DFT results

compound  system  functional  remark  result
a-Ga-Zn-O (cation ratio Ga:Zn = 1:5)  Zn atom (bonded to 4 O; 1.98 Å from the defect) at an O vacancy holding one H (charge +1; as H on metal; the missing O was bonded to 1 Ga and 3 Zn; nearest metals Zn at 1.9 Å, Ga at 2.0 Å, Zn at 2.0 Å, Zn at 2.4 Å and Zn at 3.1 Å)  LAK on r2SCAN geometries  such values missed their lab check; a learned potential made the glass; the sign means little, as η is near 1  ⁶⁷Zn quadrupole coupling C_Q (eQV_zz/h) -19.8 MHz
amorphous Ga-Zn oxide (Ga:Zn = 1:2)  Zn atom (bonded to 4 O at 1.91 to 2.07 Å), defect-free, quenched sample 3  r2SCAN with semicore states  such values missed their lab check; a learned potential made the glass; the sign means little, as η is near 1  ⁶⁷Zn quadrupole coupling C_Q (eQV_zz/h) 25.3 MHz
a-In-Zn-O (cation ratio In:Zn = 1:2)  Zn atom (bonded to 4 O; 3.92 Å from the defect) at an O vacancy holding two H (charge 0; as two H on metals; the missing O was bonded to 2 In and 1 Zn; nearest metals Zn at 1.8 Å, In at 1.9 Å, In at 2.4 Å, In at 3.1 Å and Zn at 3.6 Å)  HSE06 on r2SCAN geometries  such values missed their lab check; a learned potential made the glass  ⁶⁷Zn quadrupole coupling C_Q (eQV_zz/h) 19.9 MHz
a-In-Zn-O (cation ratio In:Zn = 1:5)  Zn atom (bonded to 4 O; to 5 O without the defect; 3.67 Å from the defect) at interstitial H (charge -1; as H on metal; nearest metals Zn at 1.6 Å, Zn at 1.6 Å, Zn at 2.6 Å, Zn at 2.7 Å and Zn at 2.9 Å)  LAK on r2SCAN geometries  such values missed their lab check; a learned potential made the glass; the structure isn't a minimum in HSE06; usually not the lowest form at this charge; includes a lasting rearrangement of the glass  ⁶⁷Zn quadrupole coupling C_Q (eQV_zz/h) -7.3 MHz
a-In-Zn-O (cation ratio In:Zn = 1:3)  Zn atom (bonded to 4 O; 2.37 Å from the defect) (the lower in coupling of 2 such) at interstitial H (charge -1; as H on metal; nearest metals Zn at 1.6 Å, Zn at 2.4 Å, Zn at 2.4 Å, Zn at 2.7 Å and Zn at 3.2 Å)  r²SCAN  such values missed their lab check; a learned potential made the glass; usually not the lowest form at this charge; includes a lasting rearrangement of the glass  ⁶⁷Zn quadrupole coupling C_Q (eQV_zz/h) -18.4 MHz; EFG asymmetry parameter η 0.53